Calculated properties

With PBEsol, we obtain for RuRhAu₂ [I4̄m2] a bulk modulus K of 239 GPa.

Calculations on cubic antiperovskite Sr₃SnO (+1.2% biaxial strain in the (001) plane) with MACE-MPA-0 (machine-learned potential) yield a volume per atom of 28 Å3/atom.

Calculations on rubidium tetrachloropalladate (Rb₂PdCl₄) [P4/mmm] (on the lattice of K2PdCl4) with AM05 (remark: doubtful) yield an average electron effective mass of 1.54 m_0.

With PET-OMAD-S (machine-learned potential), we obtain for GaAlS₃ [R32] an elastic constant C44 of 33.22 GPa, a polycrystalline Poisson's ratio ν (Hill average) of 0.310, a longitudinal wave velocity of the polycrystalline aggregate of 6.419 km s⁻¹, a transverse elastic wave velocity in the polycrystal of 3.366 km s⁻¹ and an elastic-constant Debye temperature T_D of 431.4 K.

Calculations on Zr4Si2CN [P-3m1] (-2.25% biaxial strain in the (0001) plane, other dimensions held) with r²SCAN yield an average nearest-neighbor distance of 2.394 Å, a shortest Zr nearest-neighbour distance of 2.256 Å and a longest Zr–X distance (X = first-shell neighbor) of 2.271 Å.

Calculations on A15 V₃Ir (+3.6% biaxial strain in the (111) plane, other dimensions held) with PET-OMAD-S (machine-learned potential) (remark: without LO-TO splitting) yield a maximum zone-center phonon frequency (no LO-TO splitting) of 277 1/cm.

Calculations on Cs2NaIrCl6 [Fm-3m] with PBEsol yield an average electron effective mass of 0.63 m_0.

With rMS-RPBEl, we obtain for CaY₂Te₃ [P3̄m1] a formation energy from the elements of -1.5 eV per atom.

With r²SCAN, we obtain for Ag₃As₁₁ [Cm] (+1% biaxial strain in the (001) plane) a volume per atom of 25 Å3/atom.

Calculations on Zr₃NiPdCuAl₃ [P6̄] with WC yield a D(E) averaged from about 0.2 eV below to about 0.2 eV above E_F of 0.620 states/eV per atom.

Calculations on HfWS2Te2 [P-6m2] with r²SCAN+rVV10 (remark: doubtful) yield a length of lattice vector c of 13.25 Å.

With r²SCAN, we obtain for Hf₂TiN₂ [R3̄m] (remark: without LO-TO splitting) a maximum zone-center phonon frequency (no LO-TO splitting) of 515 1/cm.

With PBEsol, we obtain for BaSr2S3 [Immm] a transverse elastic wave velocity in the polycrystal of 2.139 km s⁻¹ and an elastic-constant Debye temperature T_D of 230.0 K.

Calculations on V₂ZnN [R3̄m] with PBEsol yield a D(E) averaged from about 0.2 eV below to about 0.2 eV above E_F of 0.595 states/eV per atom, an average band velocity magnitude at E_F of 3.151 10⁵ m/s, a Hill-averaged shear modulus G_H of 112.4 GPa, an E_Hill of 280.0 GPa, an elastic constant C11 of 371.4 GPa and an elastic constant C12 of 69.08 GPa.

With PBEsol, we obtain for Hf2TiAlC4 [Pmmm] a D(E) averaged from about 0.2 eV below to about 0.2 eV above E_F of 0.323 states/eV per atom, a Hill-averaged shear modulus G_H of 147.6 GPa, an E_Hill of 365.0 GPa, a polycrystalline Poisson's ratio ν (Hill average) of 0.237, a longitudinal wave velocity of the polycrystalline aggregate of 6.936 km s⁻¹ and a transverse elastic wave velocity in the polycrystal of 4.073 km s⁻¹.

Calculations on CsRbSn₂O₃ [C2] with r²SCAN yield a mean Rb-site bond distance (CN = 6) of 3.103 Å.